dissociation of adsorbed MoO((CH3)3CN) into adsorbed MoO and adsorbed (CH3)3CN on Mo(110)
functional: harmonic transition-state theory on rev-vdW-DF2
remark: this method missed its lab check on barriers; no saddle, and the path may rise further
log10 of the reverse rate constant in s⁻¹ at 300 °C, per site at unit coverages: 10.7

Al(CH3)Cl2* fragmentation step giving AlCl2* + CH3* on an Ni(111) slab
functional: harmonic transition-state theory on optB88-vdW//rev-vdW-DF2
remark: the same calculation in rev-vdW-DF2 missed its lab check on barriers; no saddle, as the path falls straight to the products
log10 of the reverse rate constant in s⁻¹ at 300 °C, per site at unit coverages: 9.7
log10 of the reaction probability per incident gas molecule at 300 °C: 0.0

I loss from SiIOH* to give SiOH* and I* on the Si-terminated (10-11) facet of hexagonal-phase MoSi2
functional: harmonic transition-state theory on rev-vdW-DF2
remark: this method missed its lab check on barriers; the surface itself rearranges; the saddle has no imaginary mode on a rigid slab; the barrier may be too low, as DFT didn't follow the whole path
log10 of the reverse rate constant in s⁻¹ at 300 °C, per site at unit coverages: 5.3

RuH(PF2)2(PF3)2* fragmentation step giving RuH(PF2)(PF3)2* + PF2* on an Ru(0001) slab
functional: harmonic transition-state theory on RPBE//rev-vdW-DF2
remark: the saddle has no imaginary mode on a rigid slab; the path may not begin at the reactant's pose
log10 of the reverse rate constant in s⁻¹ at 300 °C, per site at unit coverages: 7.6

reaction Mo(NH3)* → Mo* + NH3* on Mo/N-terminated β-Mo2N(001)
functional: harmonic transition-state theory on RPBE//rev-vdW-DF2
remark: the program warned about an electronic state
log10 of the reverse rate constant in s⁻¹ at 300 °C, per site at unit coverages: 7.2

SiH2I2* decomposition to SiHI2* + H* on the Si termination of C49-TiSi2(021) in the a < c < b cell setting
functional: harmonic transition-state theory on rev-vdW-DF2
remark: this method missed its lab check on barriers; the surface itself rearranges; it probably has a faster way to split; the saddle is mainly another motion than the bond's breaking; further bonds break past the saddle
log10 of the reverse rate constant in s⁻¹ at 300 °C, per site at unit coverages: -0.2

Cl2(a) → 2 Cl(a) on IrSi(011) (Si termination, b < a < c)
functional: harmonic transition-state theory on rev-vdW-DF2
remark: this method missed its lab check on barriers; no saddle, as the path falls straight to the products; a reactant or product has no intact minimum
log10 of the reverse rate constant in s⁻¹ at 300 °C, per site at unit coverages: -15.4

the reaction NH3* + F* → NH2* + HF* on Al-terminated Al3Ta(110)
functional: harmonic transition-state theory on optB88-vdW//rev-vdW-DF2
remark: the same calculation in rev-vdW-DF2 missed its lab check on barriers
log10 of the reverse rate constant in s⁻¹ at 300 °C, per site at unit coverages: 9.0

reaction Rh(acac)(cod)* → Rh(cyclo[CH2CH2CHCHCH2CHCHCH])(acac)* + H* on Rh(111), acac: acetylacetonate, cod: 1,5-cyclooctadiene
functional: harmonic transition-state theory on RPBE//rev-vdW-DF2
log10 of the reverse rate constant in s⁻¹ at 300 °C, per site at unit coverages: 5.4
log10 of the reaction probability per incident gas molecule at 300 °C: -19.7

H atom transfer from adsorbed AlH(CH3)2Br to the Al-terminated Al3Ti(110) surface, leaving Al(CH3)2Br*
functional: harmonic transition-state theory on RPBE//rev-vdW-DF2
remark: an adsorbate has partly split
log10 of the reverse rate constant in s⁻¹ at 300 °C, per site at unit coverages: 12.4

surface reaction HCO(ads) → CH(ads) + O(ads) on Co/Si-terminated CoSi(100) with 13.7 Si adatoms per nm², simulation cell of 1.17 nm² in the surface plane
functional: harmonic transition-state theory on rev-vdW-DF2
remark: this method missed its lab check on clean surfaces' barriers; the barrier may be far too high, as the path may not begin at the reactant's lowest pose
log10 of the reverse rate constant in s⁻¹ at 300 °C, per site at unit coverages: -8.8

reaction Al(N(CH3)2)Cl* → AlCl* + N(CH3)2* on Al-terminated θ-CuAl2(001)
functional: harmonic transition-state theory on RPBE//rev-vdW-DF2
remark: the surface itself rearranges; a lower minimum than the products' lies just after the saddle
log10 of the reverse rate constant in s⁻¹ at 300 °C, per site at unit coverages: 11.8

conversion of adsorbed Ir(CH2CHCH2)(CO)3 and adsorbed oxygen into adsorbed Ir(CH2CHCH2)(CO)2 and adsorbed CO2 on Ir(111)
functional: harmonic transition-state theory on optB88-vdW//rev-vdW-DF2
remark: the same calculation in rev-vdW-DF2 missed its lab check on barriers; a lower path, on which other bonds change too, may exist; only an estimate, as no saddle converged; further bonds break past the saddle
log10 of the reverse rate constant in s⁻¹ at 300 °C, per site at unit coverages: 0.0

SiF3CH3(ads) → CH3(ads) + SiF3(ads) on RhSi(011) with Si termination, MnP structure type, axes b < a < c
functional: harmonic transition-state theory on RPBE//rev-vdW-DF2
log10 of the reverse rate constant in s⁻¹ at 300 °C, per site at unit coverages: -8.0
log10 of the reaction probability per incident gas molecule at 300 °C: -21.4

loss of one O atom from adsorbed CH3N(CH3)CH2C(CH3)(O)O to the Cu(111) surface, leaving CH3N(CH3)CH2C(CH3)O* and O*
functional: harmonic transition-state theory on r2SCAN+rVV10//rev-vdW-DF2
remark: the same calculation in rev-vdW-DF2 missed its lab check on barriers; a lower minimum than the products' lies just after the saddle
log10 of the reverse rate constant in s⁻¹ at 300 °C, per site at unit coverages: 12.5

the reaction SiBr2I2* → SiBrI2* + Br* on Si-terminated tetragonal WSi2(112)
functional: harmonic transition-state theory on optB88-vdW//rev-vdW-DF2
remark: the same calculation in rev-vdW-DF2 missed its lab check on barriers
log10 of the reverse rate constant in s⁻¹ at 300 °C, per site at unit coverages: 2.2
log10 of the reaction probability per incident gas molecule at 300 °C: 0.0

reaction Ti(CH3CH(CH3)O)2N* + H* → Ti(CH3CH(CH3)O)N* + CH3CH(CH3)OH* on N/Ti-terminated TiN(100)
functional: harmonic transition-state theory on r2SCAN+rVV10//rev-vdW-DF2
remark: the same calculation in rev-vdW-DF2 missed its lab check on barriers; the saddle is only one stage's, and another may be higher; a lower minimum than the products' lies just after the saddle; DFT didn't follow the whole path
log10 of the reverse rate constant in s⁻¹ at 300 °C, per site at unit coverages: 10.8

transfer of one hydrogen atom from adsorbed AlH(N(CH3)2) to the Al/Co-terminated CoAl(110) surface (leaving adsorbed Al(N(CH3)2))
functional: harmonic transition-state theory on rev-vdW-DF2
remark: this method missed its lab check on barriers
log10 of the reverse rate constant in s⁻¹ at 300 °C, per site at unit coverages: 11.8

surface step SiI3OC(CH3)(CHC(CH3)(O))* → SiI2OC(CH3)(CHC(CH3)(O))* + I* on the Si-terminated NiSi2(111) surface
functional: harmonic transition-state theory on rev-vdW-DF2
remark: this method missed its lab check on barriers
log10 of the reverse rate constant in s⁻¹ at 300 °C, per site at unit coverages: -1.0
log10 of the reaction probability per incident gas molecule at 300 °C: 0.0

SiClN(CH3)2* → SiN(CH3)2* + Cl* on Ni/Si-terminated NiSi(111)
functional: harmonic transition-state theory on optB88-vdW//rev-vdW-DF2
remark: the same calculation in rev-vdW-DF2 missed its lab check on barriers
log10 of the reverse rate constant in s⁻¹ at 300 °C, per site at unit coverages: 4.3

reaction CHCHCCHCH* → CHCHC* + C2H2* on Si-terminated PtSi(011) (axes b < a < c)
functional: harmonic transition-state theory on RPBE//rev-vdW-DF2
remark: a lower minimum than the products' lies just after the saddle
log10 of the reverse rate constant in s⁻¹ at 300 °C, per site at unit coverages: 1.5

surface reaction Ta(NH)I3(a) → TaNI3(a) + H(a) on the N termination of ε-TaN(10-11)
functional: harmonic transition-state theory on rev-vdW-DF2
remark: this method missed its lab check on barriers; a reactant or product has no intact minimum; further bonds break past the saddle
log10 of the reverse rate constant in s⁻¹ at 300 °C, per site at unit coverages: -13.1

the reaction AlFI3* → AlFI2* + I* on Al/Rh-terminated RhAl(110)
functional: harmonic transition-state theory on optB88-vdW//rev-vdW-DF2
remark: the same calculation in rev-vdW-DF2 missed its lab check on barriers; a bond is so stretched that an adsorbate may be little more than its pieces; the barrier may be too low, as DFT didn't follow the whole path
log10 of the reverse rate constant in s⁻¹ at 300 °C, per site at unit coverages: 7.3

the reaction Ti(CH3)Cl2* + AlH3Cl* → TiH(CH3)Cl2* + AlH2Cl* on Al-terminated γ-TiAl(110)
functional: harmonic transition-state theory on RPBE//rev-vdW-DF2
remark: a bond is so stretched that an adsorbate may be little more than its pieces; no saddle, as the path falls straight to the products
log10 of the reverse rate constant in s⁻¹ at 300 °C, per site at unit coverages: 9.6